First-principles data

α-Al2O3 in R-3c, vacancy of O next to a vacancy of O, charge +2, atom: O with 4 Al at 1.89 to 1.94 Å, 2.4 Å from the defect
functional: r2SCAN
remark: the vacancy's electrons may be shared out unevenly
O Bader charge q (ground state): -1.70 e
O Bader charge variation ΔQ with respect to the perfect lattice: -0.03 e

dehydrated a-SiO2 (strained, exposed Si sites, 1.4 free OH nm⁻²), surface O atom (bonded to Si, and to Si of the adsorbate; level with the adsorbate-free surface's top heavy atom) beside reacted SiHCl3 (split into Cl3Si (on O) and H (on Si)), adsorbed at an areal density of 0.69/nm²
functional: r2SCAN on r2SCAN+rVV10 geometries
remark: one small patch, and a learned potential made the glass; the surface is metastable, as it has a lower form; other products may be lower
ground-state q_Bader(O): -1.61 e
net Bader charge of the core-ionized oxygen atom, core-hole charge included: -0.91 e

hydroxylated m-HfO2(-111) slab with 2.3 singly coordinated and 2.3 bridge-bonded OH groups per nm² of surface, surface O atom (bonded to Hf, and to Hf of the adsorbate; level with the adsorbate-free surface's top heavy atom) beside the adsorbed product of the step O-H* + O-HfBr3* → (O)2HfBr2* + HBr (earlier: HfBr4 binds at O-H and loses Br as HBr), adsorbed at an areal density of 0.76/nm²
functional: r2SCAN on r2SCAN+rVV10 geometries
remark: the product may have lower forms
ground-state q_Bader(O): -1.19 e
net Bader charge of the core-ionized oxygen atom, core-hole charge included: -0.72 e